DFT results

According to r²SCAN molecular dynamics, one impact of a neutral 15 eV Ar atom on Cl-covered Si0.5Ge0.5(100)(2×1) (two Cl per dimer, one on each atom) (incident along the normal, aimed at a point 0.1 Å from the highest Si atom, on a line that passes 0.64 Å from Cl 1.9 Å above the top and 0.10 Å from Si at the top, slab at 0 K) (remark: not checked against measurements; a longer run might end differently; one trajectory, not a mean) has a number of the slab's bonds left broken (between the atoms that remain, after relaxing) of 4 and a number of new bonds in the slab (between the atoms that remain, after relaxing) of 3.

According to r²SCAN molecular dynamics, one impact of a neutral 25 eV Ar atom on Si(111), with one H on each top Si atom (incident along the normal, aimed at a point 0.1 Å from the highest Si atom, on a line that passes 0.10 Å from H 1.5 Å above the top and 0.10 Å from Si at the top, slab at 0 K) (remark: not checked against measurements; one trajectory, not a mean) has a number of the slab's bonds left broken (between the atoms that remain, after relaxing) of 3 and a number of new bonds in the slab (between the atoms that remain, after relaxing) of 7.